Calculated properties

| compound | system | functional | remark | result |
|---|---|---|---|---|
| reaction CpH* → cyclo[CCH2CHCHCH]* + H* on Hf/N-terminated HfN(100) | - | rev-vdW-DF2 | - | carbon-hydrogen distance in the activated complex (bond being broken) 1.75 Å; TS imaginary mode frequency with a frozen slab (absolute value) 683 cm⁻¹; net Bader charge on the adsorbate in the activated complex -1.06 e; zero-point energy correction to the forward activation energy -0.16 eV |
| the reaction Cu(hfac)(cod)* → Cu(cyclo[CH2CH2CHCHCH2CHCHCH])(hfac)* + H* on Al-terminated θ-CuAl2(001) precovered with 1.6 CH3CH(CH2)CH3 per nm² | 1.83 nm² cell, cod: 1,5-cyclooctadiene, hfac: hexafluoroacetylacetonate | rev-vdW-DF2 | the layer has a lower arrangement that the search missed | carbon-hydrogen distance in the activated complex (bond being broken) 1.67 Å; TS imaginary mode frequency with a frozen slab (absolute value) 1034 cm⁻¹; net Bader charge on the adsorbate in the activated complex -3.40 e; zero-point energy correction to the forward activation energy -0.22 eV |
| the reaction CH2* → CH* + H* on Si-terminated HfSi(210) (axes b < c < a) | - | rev-vdW-DF2 | - | carbon-hydrogen distance in the activated complex (bond being broken) 1.73 Å; TS imaginary mode frequency with a frozen slab (absolute value) 1089 cm⁻¹; net Bader charge on the adsorbate in the activated complex -1.64 e; zero-point energy correction to the forward activation energy -0.13 eV |
| the reaction C2H2* → CHC* + H* on Al-terminated D023-ZrAl3(110) | - | rev-vdW-DF2 | - | carbon-hydrogen distance in the activated complex (bond being broken) 1.92 Å; TS imaginary mode frequency with a frozen slab (absolute value) 767 cm⁻¹; net Bader charge on the adsorbate in the activated complex -2.62 e; zero-point energy correction to the forward activation energy -0.20 eV |
| surface reaction CH$_2$OH_ads → CHOH_ads + H_ads on C54-type TiSi$_2$(131) terminated by both Si and Ti atoms (axis convention a < b < c) | - | rev-vdW-DF2 | - | carbon-hydrogen distance in the activated complex (bond being broken) 1.68 Å; TS imaginary mode frequency with a frozen slab (absolute value) 1037 cm⁻¹; net Bader charge on the adsorbate in the activated complex -1.19 e; zero-point energy correction to the forward activation energy -0.18 eV |
| the reaction Ru(EtCp)* → Ru(cyclo[C(CH2CH2)CHCHCHCH])* + H* on Al/Ru-terminated RuAl(110) | - | rev-vdW-DF2 | - | carbon-hydrogen distance in the activated complex (bond being broken) 1.59 Å; TS imaginary mode frequency with a frozen slab (absolute value) 961 cm⁻¹; net Bader charge on the adsorbate in the activated complex -0.60 e; zero-point energy correction to the forward activation energy -0.14 eV |
| reaction Mo(CH2CHCH2)Cp(CO)2* → Mo(cyclo[CCHCHCHCH])(CH2CHCH2)(CO)2* + H* on Mo(321) precovered with 1.8 CH2CHCH2 per nm² | slab area 1.67 × 10⁻¹⁴ cm² per cell | rev-vdW-DF2 | the layer rearranges into a higher form than its reference, and a lower one may exist; the search may have missed a lower arrangement of the layer | carbon-hydrogen distance in the activated complex (bond being broken) 1.51 Å; TS imaginary mode frequency with a frozen slab (absolute value) 1191 cm⁻¹; net Bader charge on the adsorbate in the activated complex -3.52 e; zero-point energy correction to the forward activation energy -0.18 eV |
| loss of one H atom from adsorbed CH$_3$CH$_2$CHCH$_2$ to the Rh(100) surface, leaving CH$_3$CHCHCH$_2$* and H* | - | rev-vdW-DF2 | - | carbon-hydrogen distance in the activated complex (bond being broken) 1.39 Å; TS imaginary mode frequency with a frozen slab (absolute value) 445 cm⁻¹; net Bader charge on the adsorbate in the activated complex -0.02 e; zero-point energy correction to the forward activation energy -0.08 eV |
| the reaction Ir(CH2CHCH2)3* → Ir(CH2CHCH2)2(CH2CCH2)* + H* on Ir(111) precovered with 5.0 CH3C per nm² | 1.61 nm² cell | rev-vdW-DF2 | the barrier may be too low, as DFT didn't follow the whole path | carbon-hydrogen distance in the activated complex (bond being broken) 1.71 Å; TS imaginary mode frequency with a frozen slab (absolute value) 360 cm⁻¹; net Bader charge on the adsorbate in the activated complex -0.03 e; zero-point energy correction to the forward activation energy -0.14 eV |
| CH$_3$CH$_2$OH* → CH$_3$CHOH* + H* on acac-precovered Ru(0001) (2.5 acac/nm²) | 1.59 nm² cell, acac: acetylacetonate | rev-vdW-DF2 | - | carbon-hydrogen distance in the activated complex (bond being broken) 1.62 Å; TS imaginary mode frequency with a frozen slab (absolute value) 844 cm⁻¹; net Bader charge on the adsorbate in the activated complex -0.02 e; zero-point energy correction to the forward activation energy -0.14 eV |
| C$_2$H$_5$(a) → CH$_3$CH(a) + H(a) on Al-terminated Al$_3$Ti(110) predosed to a coverage of 10.7 C atoms/nm² | slab area 1.4 × 10⁻¹⁴ cm² per cell | rev-vdW-DF2 | the layer has a lower arrangement that the search missed; the barrier may be too high, as the path starts above the reactants' lowest state; the surface itself rearranges; counts from the reactant's rearranged layer; the top may be too high, as its layer is in a higher form than the reactant's; may include a further rebuilding of the surface | carbon-hydrogen distance in the activated complex (bond being broken) 1.59 Å; TS imaginary mode frequency with a frozen slab (absolute value) 1220 cm⁻¹; zero-point energy correction to the forward activation energy -0.15 eV |
| reaction Ni(iPr-amd)2* → Ni(CH3CH(CH3)NC(CH2)NCH(CH3)CH3)(iPr-amd)* + H* on Ni/Si-terminated NiSi(111) precovered with 3.9 CH3 per nm² | 1.54 nm² cell, iPr-amd: N,N'-diisopropylacetamidinate | rev-vdW-DF2 | the surface itself rearranges; the layer rearranges into a higher form than its reference, and a lower one may exist | carbon-hydrogen distance in the activated complex (bond being broken) 1.77 Å; TS imaginary mode frequency with a frozen slab (absolute value) 643 cm⁻¹; net Bader charge on the adsorbate in the activated complex -1.93 e; zero-point energy correction to the forward activation energy -0.08 eV |
| loss of one H atom from adsorbed CH$_3$C(CH$_2$)(CH$_3$)NH$_2$ to the W(110) surface, leaving CH$_3$C(CH)(CH$_3$)NH$_2$* and H* | - | rev-vdW-DF2 | - | carbon-hydrogen distance in the activated complex (bond being broken) 1.51 Å; TS imaginary mode frequency with a frozen slab (absolute value) 975 cm⁻¹; net Bader charge on the adsorbate in the activated complex -0.69 e; zero-point energy correction to the forward activation energy -0.16 eV |
| H atom transfer from adsorbed N(CH$_3$)$_3$ to the Al-terminated NiAl(100) surface, leaving CH$_3$N(CH$_2$)CH$_3$* | - | rev-vdW-DF2 | - | carbon-hydrogen distance in the activated complex (bond being broken) 1.49 Å; TS imaginary mode frequency with a frozen slab (absolute value) 1383 cm⁻¹; net Bader charge on the adsorbate in the activated complex -0.83 e; zero-point energy correction to the forward activation energy -0.21 eV |
| loss of one H atom from adsorbed CH$_3$CHCHC to the Pt(111) surface, leaving CH$_2$CHCHC* and H* | - | rev-vdW-DF2 | the barrier may be too low, as DFT didn't follow the whole path | carbon-hydrogen distance in the activated complex (bond being broken) 1.64 Å; TS imaginary mode frequency with a frozen slab (absolute value) 362 cm⁻¹; net Bader charge on the adsorbate in the activated complex 0.02 e; zero-point energy correction to the forward activation energy -0.15 eV |
| reaction Sc(MeCp)3* → Sc(cyclo[C(CH2)CHCHCHCH])(MeCp)2* + H* on Al/Sc-terminated Al3Sc(111) precovered with 6.9 CH3 per nm² | slab area 2.03 × 10⁻¹⁴ cm² per cell | rev-vdW-DF2 | the surface itself rearranges; the layer rearranges into a higher form than its reference, and a lower one may exist | carbon-hydrogen distance in the activated complex (bond being broken) 1.65 Å; TS imaginary mode frequency with a frozen slab (absolute value) 1090 cm⁻¹; net Bader charge on the adsorbate in the activated complex -0.81 e; zero-point energy correction to the forward activation energy -0.20 eV |
| the reaction CH3CCHC* → CH2CCHC* + H* on Sc/Si-terminated ScSi(010) (axes c < a < b) | - | rev-vdW-DF2 | - | carbon-hydrogen distance in the activated complex (bond being broken) 1.96 Å; TS imaginary mode frequency with a frozen slab (absolute value) 642 cm⁻¹; net Bader charge on the adsorbate in the activated complex -2.39 e; zero-point energy correction to the forward activation energy -0.17 eV |
| reaction Co(iPr-dad)* → Co(CH3CH(CH3)NCHCNCH(CH3)CH3)* + H* on Co/Si-terminated CoSi2(110) | iPr-dad: 1,4-diisopropyl-1,4-diazabutadiene | rev-vdW-DF2 | the barrier may be too low, as DFT didn't follow the whole path; the barrier may be far too high, as the path may not begin at the reactant's lowest pose | carbon-hydrogen distance in the activated complex (bond being broken) 1.55 Å; TS imaginary mode frequency with a frozen slab (absolute value) 678 cm⁻¹; net Bader charge on the adsorbate in the activated complex -1.42 e; zero-point energy correction to the forward activation energy -0.16 eV |
| reaction Ni(CH2CHCH2)(Cp)* → Ni(CH2CHCH)(Cp)* + H* on Ni-terminated δ-Ni2Si(100) (axes b < a < c) precovered with 7.6 H per nm² | slab area 1.05 × 10⁻¹⁴ cm² per cell | rev-vdW-DF2 | the barrier may be too high, as the path starts above the reactants' lowest state; the layer rearranges into a higher form than its reference, and a lower one may exist | carbon-hydrogen distance in the activated complex (bond being broken) 1.96 Å; TS imaginary mode frequency with a frozen slab (absolute value) 388 cm⁻¹; net Bader charge on the adsorbate in the activated complex -0.60 e; zero-point energy correction to the forward activation energy -0.13 eV |